DFT (PBEsol) predicts that ordered Hf0.8Zr0.2N in R-3m, #166 (at 5 GPa) has a change in volume of -1.670 %.

DFT (PBE) gives CsPbClBr2 in P4/mmm (at 1.5 GPa) a change in volume of -6.309 %.

DFT (PBE) predicts that B2Ba2HgO6 in R-3m, #166 (at 5 GPa) has a change in volume of -5.984 %.

r2SCAN meta-GGA gives ordered Zn0.5Hg0.5S0.5Se0.5 in P3m1, #156 (at 1.5 GPa) a change in volume of -2.328 %.

DFT (PBEsol) predicts that L11 PtCu in R-3m (at 3 GPa) has a change in volume of -1.261 %.

DFT (PBEsol) predicts that Nb3V2N5 in R-3m (at 4 GPa) has a change in volume of -1.177 %.

DFT (PBEsol) predicts that Mo6NaSe8 in R-3, #148 (at 8 GPa) has a change in volume of -10.05 %.

rev-vdW-DF2 predicts that InPbTe in R-3m, #166 (at 3 GPa) has a change in volume of -9.167 %.

DFT (PBEsol) gives Na2La2Ti3O10 in I4/mmm (at 2 GPa) a change in volume of -1.471 %.

DFT (PBEsol) gives Cl2Cu4O in I4/mmm, #139 (at 3 GPa) a change in volume of -4.112 %.

DFT (PBEsol) predicts that ordered Hf0.5Zr0.5O2 in Pc, #7 (at 10 GPa) has a change in volume of -6.063 %.

rev-vdW-DF2 gives ordered Ga1.5Al1.5N2Sb in P3m1, #156 (at 2 GPa) a change in volume of -3.028 %.

DFT (PBEsol) predicts that GePt2 in P6_3/mmc, #194 (at 6 GPa) has a change in volume of -3.076 %.

DFT (PBEsol) gives Ge2SSe in R-3m (at 0.5 GPa) a change in volume of -0.687 %.

PBE+D3(BJ) gives AlBi2Cl2Pd3 in I-4m2, #119 (at 1 GPa) a change in volume of -2.207 %.

DFT (PBE) gives AlGaO3 in R32, #155 (at 7.5 GPa) a change in volume of -3.219 %.